DFT results

Calculations on the Sc_Mo defect 3.0 Å below the Mo(100) surface with rev-vdW-DF2 yield a Sc height above the topmost atoms of the clean surface of -3.01 angstrom, a displacement Δr of Sc from its nominal lattice site of 0.02 angstrom, a minimum Sc–Mo interatomic distance of 2.76 angstrom, a Bader charge on Sc of 1.22 e and a largest atomic displacement in the host lattice of 0.07 angstrom. Calculations on Sc in place of one Si atom 0.4 Å below the Si-terminated ZrSi2(021) surface (axes c < a < b) with rev-vdW-DF2 (remark: run without spin, though it may be magnetic) yield a Sc height above the topmost atoms of the clean surface of 0.11 angstrom, a displacement Δr of Sc from its nominal lattice site of 0.62 angstrom, a minimum Sc–Si interatomic distance of 2.72 angstrom, a minimum Sc–Zr interatomic distance of 2.97 angstrom, a Bader charge on Sc of 1.06 e and a largest atomic displacement in the host lattice of 0.21 angstrom.